First-principles data

- gaseous MnOF, name: fluorooxomanganese: ωB97X-D3(BJ) Hirshfeld atomic charge of Mn 0.66 e, Hirshfeld atomic charge of O -0.32 e, Hirshfeld atomic charge of F -0.34 e, net Hirshfeld spin population at the Mn site 4.59, net Hirshfeld spin population at the O site -0.70, net Hirshfeld spin population at the F site 0.10
- gaseous MnH2⁻, quintet, anion of: manganese dihydride: ωB97X-D3(BJ) Hirshfeld atomic charge of Mn -0.44 e, net charge on each H atom from Hirshfeld population analysis -0.28 e, net Hirshfeld spin population at the Mn site 4.01, Hirshfeld ρs per H atom -0.01
- gaseous Mn(CO)3⁻, triplet, anion of: tricarbonylmanganese: ωB97X-D3(BJ) (remark: a ground state's spin is unsure) Hirshfeld atomic charge of Mn -0.12 e, lowest Hirshfeld charge on any carbonyl ligand -0.32 e, maximum Hirshfeld ligand charge q_max(CO) -0.28 e, net Hirshfeld spin population at the Mn site 2.54, lowest Hirshfeld spin population among the carbonyl ligands -0.40, highest Hirshfeld spin density on any one CO ligand -0.07
- gaseous Mn(OH), name: hydroxomanganese: ωB97X-D3(BJ) Hirshfeld atomic charge of Mn 0.32 e, Hirshfeld (stockholder) charge of coordinated OH -0.32 e, net Hirshfeld spin population at the Mn site 5.80, Hirshfeld spin population on the hydroxo ligand 0.20